Compound & Space group & System & Functional & Remark & Result & observed \\
\hline
rhombohedral Mg$_2$HfSnO$_6$ & #146 & - & PBEsol & - & mean electron mass 0.40 electron masses & - \\
AlN & - & slab cut parallel to the (001) plane, about 10 Å thick, with indium in place of the outermost aluminum & revPBE & - & electron affinity 1.60 eV & - \\
SrCa4La3 & Im-3m & - & PBEsol & - & density 3.528 g/cm³; mean distance to the nearest neighbour 3.703 Å; lattice constant a 8.553 Å; mean distance from Sr to its 8 nearest neighbours 3.703 Å; mean distance from La to its 8 nearest neighbours 3.703 Å & - \\
BaPt5 & P6/mmm & Zn substituting for Pt (6-fold site), 10% Zn & PBE & - & lattice constant a 5.622 Å; lattice constant c 4.310 Å; mean distance from the doped site to its 6 nearest neighbours 2.673 Å; change in volume per atom -0.435 % & - \\
HfZrSe2Te2 & P3m1 & neutral H interstitial, 24-atom cell & PBEsol & - & density of states within about 0.4 eV of the Fermi level 0.268 states/eV per atom & - \\
orthorhombic AgCuS (010) & #63 & 3.4 Å thin film & PET-OMAD-S+D3(BJ) (machine-learned potential) & - & surface energy 0.68 J/m² & - \\
moissanite-6H (SiC) & - & Al$_\text{Si}$ (site 3 of 3), on 1 of 24 sublattice sites & revPBE+D3(BJ) & - & calculated widest gap near the Fermi level 2.133 eV; calculated gap between filled and empty levels 0.000 eV & undoped SiC (6H, P63mc): band gap 2.86 eV (300 K) \\
monoclinic WGeSi (001) & #12 & 12.2 Å thin film & PET-OMAD-S (machine-learned potential) & - & surface energy 1.56 J/m² & - \\
cubic YPdGe (110) & #216 & 9.1 Å thin film & PET-MAD-S 1.6 (machine-learned potential) & - & surface energy 1.20 J/m² & - \\
cubic ordered Ca$_{0.25}$Sr$_{0.75}$ (111) & #221 & 6.8 Å thin film & PBE & - & surface energy 0.35 J/m² & - \\
Ag & Fm-3m & (111) surface, 4.8 Å film & PBEsol & - & work function 4.68 eV & work function 4.6 eV (single crystal, (111) face, UPS secondary electron cutoff) \\
BaPb2Ti3O9 & P3m1 & - & PBE & doubtful: the cell and its end members may not have kept one structure & energy of mixing from BaTiO3 and PbTiO3 in the R3m structure 2.020 meV/atom & - \\
monoclinic Ge$_4$S$_2$SeTe & #6 & - & GLLB-SC & - & mean electron mass 0.18 electron masses & - \\
tetragonal SrCu$_2$Sb$_2$ (100) & #129 & 9.0 Å thin film & PBEsol & - & surface energy 0.71 J/m² & - \\
cubic LuGa$_3$ (111) & #221 & 7.2 Å thin film & r²SCAN & - & work function 4.16 eV & - \\
rhombohedral TiCrC$_2$ & #166 & neutral V$_\text{Cr}$, 28-atom host supercell, chemical potentials taken from the elemental phases & revTPSS & doubtful: it includes the strain energy of another functional's geometry & defect formation energy 4.75 eV & - \\
cubic CaF$_2$ & #225 & O$_\text{F}$, on 1 of 16 sublattice sites & PBE & - & lattice constant a 5.520 Å; mean distance from the doped site to its 4 nearest neighbours 2.404 Å; change in volume per atom 0.585 % & - \\
cuprostibite (Cu$_2$Sb) & - & - & r²SCAN & - & density of states within about 0.4 eV of the Fermi level 0.274 states/eV per atom & - \\
monoclinic TaNbTiVO$_8$ & #8 & - & PBEsol & - & energy of formation -2.89 eV per atom & - \\
rhombohedral ZrNbCN (11$\bar{2}$0) & #160 & 9.6 Å thin film & rev-vdW-DF2 & doubtful & density of states within about 0.2 eV of the Fermi level 0.287 states/eV per atom & - \\
C49 TiSi$_2$ (001) & #63 & 5.4 Å thin film & PBE & - & surface energy 1.69 J/m² & - \\
orthorhombic Al$_7$GaP$_4$As$_4$ & #25 & neutral V$_\text{P}$ (next to 3 Al and 1 Ga), 32 atoms per supercell & rSCAN & - & largest spin moment on one atom 0.145 μB & - \\
zinc-blende Sn$_{0.5}$Ge$_{0.5}$ & - & - & PBE & - & density of states within about 0.4 eV of the Fermi level 0.077 states/eV per atom & - \\
orthorhombic TiVO$_4$ (010) & #65 & 13.1 Å thin film & PBE & - & mean distance to the nearest neighbour 1.872 Å; distance between the film's outermost nuclei 12.47 Å; shortest distance between two atoms 1.783 Å & - \\
Co3Pd & Pm-3m & - & PBEsol & - & net moment 1.36 μB per atom & - \\
HfSnGeSiO8 & Pmmm & - & MACE-MPA-0 (machine-learned potential) & - & shear modulus (Hill average) 105.4 GPa; Young's modulus (Hill average) 268.5 GPa; highest zone-centre vibration of the computed cell 871.6 cm⁻¹; Poisson's ratio (Hill average) 0.274; longitudinal speed of sound in a polycrystal 7.113 km/s; transverse speed of sound in a polycrystal 3.971 km/s & - \\
rhombohedral Ag$_2$Ti$_3$TeP$_6$O$_{24}$ & #146 & - & MACE-MPA-0 (machine-learned potential) & - & shear modulus (Hill average) 40.06 GPa; Young's modulus (Hill average) 103.2 GPa; elastic constant C11 133.2 GPa; elastic constant C12 46.01 GPa; elastic constant C13 60.11 GPa; elastic constant C33 131.8 GPa & - \\
orthorhombic WMoGe$_2$Si$_2$ (010) & #65 & 12.1 Å thin film & PET-OMAD-S (machine-learned potential) & - & surface energy 1.89 J/m² & - \\
trigonal SnSSe & #156 & Nb$_\text{Sn}$ (next to 6 S), on 1 of 8 sublattice sites & PBE+D3(BJ) & - & lattice constant a 3.748 Å; lattice constant c 11.73 Å; mean distance from the doped site to its 6 nearest neighbours 2.509 Å; change in volume per atom -0.898 % & - \\
BPC2 & P2221 & (110) surface, 5.7 Å film & vdW-DF-cx & - & calculated smallest direct gap 0.325 eV & - \\
NbNiAl2 & I-4m2 & - & PBE & - & density of states within about 0.2 eV of the Fermi level 0.854 states/eV per atom; mean Fermi velocity 2.924 10⁵ m/s & - \\
rhombohedral Hf$_2$Zr$_2$CN$_3$ & #160 & - & PET-OMAD-S (machine-learned potential) & - & volume 11.8 Å³ per atom & - \\